Simulation summary

intermetallic YZrAl4 (F-43m, #216) was studied in SOGGA, where its lowest optical phonon frequency at Γ (imaginary shown as negative) equals 160.0 cm-1.
intermetallic TaNbAu8 (Cmmm, #65) was studied in r2SCAN+SOC, where its ΔE_f equals -0.09 eV atom⁻¹.
Within DFT-PBEsol, Ca2SeH2 (I4/mmm) is found to have a θ_D from the mean sound velocity of 394.0 K.
K2PdS2 (potassium palladium sulfide) (Cmc21, #36) was studied in PET-OMAD-S (machine-learned potential), where its V/N equals 24.3 Å³ per atom.
intermetallic Sc3MgIn2 (P4/mmm, #123) was studied in hybrid DFT (HSE06), where its V/N equals 22.4 Å³ per atom.
Within hybrid DFT (HSE06), GaAlS2Se (Cm) is found to have a calculated minimum vertical band gap of 3.084 eV, a hole effective mass (harmonic mean over directions) of 0.997 m_e, a G_H of 21.89 GPa, a Young's modulus (Voigt–Reuss–Hill average) of 53.23 GPa, a VRH Poisson's ratio of 0.216 and a polycrystalline longitudinal sound velocity of 4.213 km/s.
BaCaLa2Au (P4/mmm) was studied in DFT-PBEsol, where its ΔE_f equals -0.17 eV atom⁻¹.
Ag2SeI4 (I4/m, #87) (on the lattice of Ag2TeI4) was studied in r2SCAN+D3(BJ)-ATM, where its static relative permittivity equals 13.1.